formula & symmetry & case & functional & remark & result \\
\hline
amorphous Al$_2$O$_3$ with 7.2 OH/nm² & - & MoCl5 adsorbed on a full inhibitor layer of hexafluoroacetylacetone (enol) (bound by Hhfac + OH* → C5HO2F6* + H2O; 2.7 per nm²), less one molecule per cell,, surface cell area 1.11 nm² & transition-state theory on r²SCAN+rVV10 & not checked against measurements; one patch of a glass that a learned potential made; the slab has a lower form; with estimated vibrations & Arrhenius activation energy of molecular desorption (400 °C) 1.00 eV; log10 of the prefactor of molecular desorption in s⁻¹ (400 °C) 18.1; log10 of the rate constant of molecular desorption in s⁻¹ (250 °C) 8.5; log10 of the rate constant of molecular desorption in s⁻¹ (400 °C) 10.6; log10 of the rate constant of molecular desorption in s⁻¹ (550 °C) 12.0 \\
low-density a-InGaZnO$_4$ (ρ = 5.24 g/cm³) & - & O atom (of a hydroxyl; neighbours Zn at 1.99 Å (which has 4 O), In at 2.19 Å (4 O); H at 0.968 Å; 0.97 Å from the defect) at interstitial H (charge -1; as a hydroxyl; nearest metals In at 2.6 Å, Zn at 2.6 Å, Ga at 3.0 Å, Ga at 3.0 Å and Ga at 3.1 Å) & r²SCAN ΔSCF & a learned potential made the glass; metals trap two of the electrons, and in HSE06 such forms are almost never as stable as charge +1; without the cell's charged background, about 0.2 eV higher per unit of positive charge & core-level O 1s binding-energy shift (relative to its element's mean in the defect-free film) 0.71 eV \\
fluorinated monoclinic HfO$_2$(-111) surface (18.3 F/nm²) & - & C atom (bonded to H, N and C; one of 2 alike) of intact adsorbed pyridine, surface coverage 0.76 nm⁻² & r²SCAN on r²SCAN+rVV10 geometries & the surface is metastable, as it has a lower form; a bond of the surface opens & Bader charge of C (ground state) 0.54 e; Bader charge of C (with the core hole, counting its charge) -0.69 e; adsorbate's gain of Bader electrons with the core hole (which overstates the charge transfer) 0.12 \\
gas-phase dissociative ionization e⁻ + Rh(dmae)2 → Rh(dmae) + dmae⁺ (rearranged) + 2 e⁻ & - & dmae: 2-dimethylaminoethoxo & r²SCAN-D4//ωB97X-D3(BJ) & not checked against measurements; a ground state's spin is unsure & thermochemical threshold energy at 0 K 10.05 eV \\
*CH$_3$CH$_2$OH → *CH$_2$CH$_2$OH + *H on Ir(111) predosed with fluorine to 11.6 atoms nm⁻² & - & supercell area of 1.03 nm² & optB88-vdW//rev-vdW-DF2 & the same calculation in rev-vdW-DF2 missed its lab check on clean surfaces' barriers & activation barrier from the adsorbed reactant 0.61 eV; reverse activation barrier from the separately adsorbed products 0.65 eV; energy of the transition state less that on the clean surface, both relative to the gas -1.56 eV \\
(101) surface of α-cristobalite SiO$_2$ with a single-silanol density of 4.9 nm⁻² & - & surface O atom (bonded to 2 Si, and to La of the adsorbate; 1.7 Å below the adsorbate-free surface's top heavy atom) beside the adsorbed product of the step La-O-H* + HfCl4 → La-O-HfCl3* + HCl (earlier: LaCp3 binds at O-H and loses Cp as CpH, then H2O replaces the grafted group's Cp with OH, releasing CpH (twice)), surface coverage 0.61 nm⁻² & r²SCAN ΔSCF on r²SCAN+rVV10 geometries & its lab check passed, but had no case like this; the product may have lower forms & core-level O 1s binding energy (from the vacuum level of the adsorbate-free surface, calibrated to one measured line) 538.27 eV; core-level O 1s binding-energy shift (relative to the substrate's own line) 0.30 eV; initial-state part of the O 1s shift (relative to the substrate's own line) 0.46 eV; final-state (screening) part of the O 1s shift (relative to the substrate's own line) -0.16 eV \\
amorphous In-Ga-Zn-O (In:Ga:Zn = 1:1:2) & - & Zn atom (bonded to 4 O; 3.05 Å from the defect) at interstitial H (charge -1; as H on metal; nearest metals Zn at 1.7 Å, Ga at 1.7 Å, Zn at 2.9 Å, Zn at 3.0 Å and In at 3.3 Å) & r2SCAN & not checked against measurements; a learned potential made the glass; usually not the lowest form at this charge; includes a lasting rearrangement of the glass; without the cell's charged background, about 0.2 eV higher per unit of positive charge; with the core hole its sign may differ & initial-state Zn 1s binding-energy shift (relative to its element's mean in the defect-free film) 0.03 eV; initial-state Zn 1s binding-energy shift (relative to the same atom without the defect) 0.17 eV \\
Al3Sc & Pm-3m & free-standing 3.07 nm thick (111) film, 13 atomic layers, with 3.5 H atoms/nm² adsorbed in an ordered layer on the top face & r2SCAN & - & height of H above the film's highest atom 0.85 Å; shortest distance from adsorbed H to Al 1.87 Å; shortest distance from adsorbed H to Sc 2.04 Å \\
aluminum nitride & - & vacant aluminum site (Va$_\text{Al}$), charge -1, spin 1, about Cs symmetry, nucleus: Al with 4 N at 1.87 to 1.89 Å, 1.87 Å from the atom with the most spin, mean of 2 alike & HSE06 & - & quadrupole coupling eQVzz/h of ²⁷Al -3.73 MHz; field-gradient asymmetry η 0.60; net spin on the atom (in its Voronoi cell) 0.000 electrons; net s spin on the atom (in its PAW sphere) -0.003 electrons; net p spin on the atom (in its PAW sphere) -0.005 electrons; net d spin on the atom (in its PAW sphere) 0.004 electrons \\
two-atom system of uncharged Y and Mo in free space & - & stationary Mo atom bombarded by Y at the stated lab energy, classical treatment, repulsive wall only, lowest state found & scalar-relativistic r²SCAN & not checked against measurements & nuclear stopping cross section (at 193 eV) 446 eV Å²; nuclear stopping cross section (at 578 eV) 877 eV Å²; nuclear stopping cross section (at 1927 eV) 1630 eV Å²; nuclear stopping cross section (at 5780 eV) 2540 eV Å² \\
rutile TiO$_2$ codoped with 2 Al_Ti and 2 Cl_O per 8 f.u. & - & lowest in energy of the arrangements tried, relaxed to σ$_{ij}$ = 0, Cm space group, indexed on the ideal rutile cell with a ≤ b & LDA & not checked against measurements & lattice constant a 4.756 Å; lattice constant b 4.756 Å; lattice constant c 2.933 Å; volume per formula unit 32.86 Å³; largest deviation of a cell angle from 90° 7.9 degrees \\
amorphous In-Ga-Zn-O (In:Ga:Zn = 2:3:1) & - & O atom (bonded to 1 In, 1 Ga and 1 Zn at 1.83 to 2.13 Å), undefected host, quenched structure no. 1 & r2SCAN & such values missed their lab check; a learned potential made the glass & quadrupole coupling C_Q of ¹⁷O 4.04 MHz; field-gradient asymmetry η 0.05 \\
gaseous CH3N(CH3)CH2CH2NCH2 & - & 10 Pa in 100 Pa of N2 & unimolecular rate theory on CCSD(T)//PBE0-D3(BJ) & the same calculation in ωB97M-V missed its lab check on main-group rates; faster routes may be missing & log10 of an upper bound on the total one-step unimolecular decomposition rate in s⁻¹ (100 °C) -19.5; log10 of an upper bound on the total one-step unimolecular decomposition rate in s⁻¹ (200 °C) -11.8; log10 of an upper bound on the total one-step unimolecular decomposition rate in s⁻¹ (300 °C) -6.3; log10 of an upper bound on the total one-step unimolecular decomposition rate in s⁻¹ (400 °C) -2.3; temperature at which an upper bound on the total one-step unimolecular decomposition rate reaches 0.01 s⁻¹ 410 °C \\
reaction Ru(acac)3* + H* → Ru(acac)2* + Hacac* on Al-terminated RuAl(100) & - & Hacac: acetylacetone (enol), acac: acetylacetonate & harmonic transition-state theory on optB88-vdW//rev-vdW-DF2 & the same calculation in rev-vdW-DF2 missed its lab check on barriers; the path may rise further; only an estimate, as no saddle converged & log10 of the forward rate constant in s⁻¹ (200 °C, per site at unit coverages) 9.3; log10 of the forward rate constant in s⁻¹ (300 °C, per site at unit coverages) 9.8; log10 of the forward rate constant in s⁻¹ (400 °C, per site at unit coverages) 10.2; log10 of the backward rate constant in s⁻¹ (300 °C, per site at unit coverages) -24.8 \\
slab of Si(111) whose top-layer atoms are each capped with one H & - & etch step (*Si)3Si• + PF5(g) → (*Si)3SiF + PF4(g) (the dangling bond taking F from PF5), cell area 1.15 nm² & HSE06-D3(BJ)//r²SCAN+rVV10 & this method missed its lab check on barriers; semilocal DFT tends to lower or remove radicals' barriers & activation barrier (from the adsorbed state) 1.03 eV; transition-state energy (relative to the separated reactants) 0.78 eV; reverse barrier (from the adsorbed products) 1.20 eV; overall barrier (largest rise from any state to a later one, desorption included) 1.03 eV \\
platinum dialuminide & Fm-3m & antisite platinum on the aluminum sublattice (Pt$_\text{Al}$) & r²SCAN + dilute-defect thermodynamics & not checked against measurements & effective formation energy at low temperature (stoichiometric crystal) 2.59 eV \\